Crystal, Space group, System, Method, Result
ZrMoSe3Te, P3m1, at 4 GPa, BEEF-vdW, density of states within about 0.2 eV of the Fermi level 0.535 states/eV per atom
BaAuZn2, R-3m, on the lattice of BaPdZn2, WC, density of states within about 0.2 eV of the Fermi level 0.690 states/eV per atom; mean Fermi velocity 5.123 10⁵ m/s